Computed values

crystal  symmetry  system  theory  remark  result  experiment
YKRb2F6  Fm-3m, no. 225  -  DFT-LDA  doubtful  direction-averaged hole mass m_h (harmonic mean) 5.861 mₑ  -
Sr2SI2  P-3m1, no. 164  -  HSE06+D3(BJ)  -  theoretical minimum direct band gap 4.410 eV; median energy of optical excitations 7.986 eV  -
In3MgBa  I-4m2, no. 119  at 1 GPa  DFT (PBEsol)  -  density of states within about 0.2 eV of the Fermi energy 0.315 states/eV per atom  -
GaAu2PtSc4  R-3m, no. 166  with the lattice vectors of Sc4PtCu2Ga  r²SCAN+rVV10  -  density of states within about 0.2 eV of the Fermi energy 0.574 states/eV per atom  -
AgAu5Sb  P4/mmm, no. 123  (100)-plane biaxial strain: -4.5%  PET-OMat-S (machine-learned potential)  -  strain energy E_s 23.58 meV per atom; average of the two in-plane principal stresses (tension taken as positive) -4.354 GPa  -
In3Te4  C2/m  -  HSE06 hybrid DFT  -  density of states within about 0.2 eV of the Fermi energy 0.224 states/eV per atom  -
GdAuGe  P63/mmc  -  r2SCAN meta-GGA  -  net magnetization 2.36 μB per atom  -
TiCr2NiSe6  R3, no. 146  -  PET-OMat-S (machine-learned potential)  -  frequency of the lowest Γ-point optical mode (negative values denote imaginary frequencies) 80.47 cm⁻¹  -
TiS3  P2_1/m, no. 11  sheared by +3.6% between the [100] and [010] axes  HSE06+D3  -  theoretical electronic band gap 0.94 eV  unstrained TiS3 (P21/m): band gap 1.3 eV
Zn4Ag4Pd  I4/mmm, no. 139  -  HSE06 hybrid DFT  -  theoretical electronic band gap 0.00 eV  -
Fe2CrMn  Fm-3m  -  DFT (PBEsol)  -  net magnetization 1.19 μB per atom  -
Cu4Co2Al  P1, no. 1  -  r2SCAN meta-GGA  -  net magnetization 0.45 μB per atom  -